{"formula": "HfIrAl5", "sg": "#123", "xc": "r2SCAN+SOC", "average DOS within approximately ±0.4 eV of the Fermi level [states/eV per atom]": 0.308}
{"formula": "MoSTe", "sg": "Pnma", "case": "N substituting for S, 1 in 8", "xc": "BEEF-vdW", "remark": "doubtful: it includes the strain energy of another functional's geometry", "substitution energy E_sub [eV]": 1.59}